DFT results

| Formula | Space group | System | Theory | Result |
|---|---|---|---|---|
| indium gallium telluride (InGaTe$_{2}$) | R$\bar{3}$m, #166 | substitutional germanium on the gallium site, 1-in-7 replacement | DFT (r2SCAN) | a-axis length 4.310 angstrom; c 20.83 angstrom; ⟨d⟩ from the doped site to its 6 NNs 2.995 angstrom; volume change per atom 0.411 % |
| BiSb$_{5}$Se$_{3}$Te$_{6}$ | Cm, #8 | - | PBE+D3(BJ) | a-axis length 21.83 angstrom; b-axis length 4.198 angstrom; c 10.92 angstrom; crystallographic density D$_{x}$ 6.745 g cm⁻³; average nearest-neighbor distance ⟨d$_{NN}$⟩ 2.982 angstrom; conventional unit-cell parameter β 116.4 degrees |